DFT results

r2SCAN+rVV10 run on CrZr2AsSe4 (P3m1) finished: net magnetic moment μ = 0.00 μB/atom
r2SCAN run on Li2CaCrC2H2 (Cmcm) finished: net magnetic moment μ = 0.01 μB/atom
r2SCAN run on YCuZn4 (P-6m2) finished: net magnetic moment μ = 0.00 μB/atom
r2SCAN run on ZrRu2O5 (Pmn2_1) finished: net magnetic moment μ = 0.05 μB/atom
r2SCAN run on YRhTiO5 (P21/c) finished: net magnetic moment μ = 0.00 μB/atom
r2SCAN+U run on Sr2LaCoO5 (Ccce) finished: net magnetic moment μ = 0.00 μB/atom
r2SCAN+rVV10 run on RhNbF8 (R-3m) finished: net magnetic moment μ = 0.00 μB/atom
r2SCAN run on K2Ti5Se8 (P2/m) (remark: the magnetic order is undecided) finished: net magnetic moment μ = 0.26 μB/atom
r2SCAN run on Li2CaNiS3 (R3m) (remark: the magnetic order is undecided) finished: net magnetic moment μ = 0.29 μB/atom
r2SCAN run on WN2 (Cm) finished: net magnetic moment μ = 0.00 μB/atom
r2SCAN+U run on NiPtGeO5 (P-3) (remark: the magnetic order is undecided) finished: net magnetic moment μ = 0.08 μB/atom
r2SCAN run on Cu2NiAlSe4 (I-4) finished: net magnetic moment μ = 0.00 μB/atom
r2SCAN+U run on BaNi(SeO4)2 (R-3) (remark: the magnetic order is undecided) finished: net magnetic moment μ = 0.17 μB/atom
r2SCAN run on MgMn2Pd3 (Cmme) finished: net magnetic moment μ = 0.00 μB/atom
r2SCAN+rVV10 run on Cu2CoSe3 (Cc) finished: net magnetic moment μ = 0.00 μB/atom
r2SCAN+U+rVV10 run on AgVNO5 (P21/m) finished: net magnetic moment μ = 0.00 μB/atom
r2SCAN+rVV10 run on BiCuInSe4 (R-3m) finished: net magnetic moment μ = 0.00 μB/atom
r2SCAN run on Fe2CuGe (F-43m) finished: net magnetic moment μ = 0.00 μB/atom
r2SCAN run on GeNbO4 (Pna21) finished: net magnetic moment μ = 0.00 μB/atom
HSE06 run on Ag4WO5 (Cmcm) finished: net magnetic moment μ = 0.00 μB/atom
r2SCAN run on Sc2MoO5 (Pnnm) finished: net magnetic moment μ = 0.00 μB/atom
r2SCAN run on CaCuMgVSe4 (P1) (remark: the magnetic order is undecided) finished: net magnetic moment μ = 0.10 μB/atom
r2SCAN run on TiRu2O6 (P42/mnm) finished: net magnetic moment μ = 0.00 μB/atom
r2SCAN+rVV10 run on LaSbTe3 (P2_1/m) finished: net magnetic moment μ = 0.00 μB/atom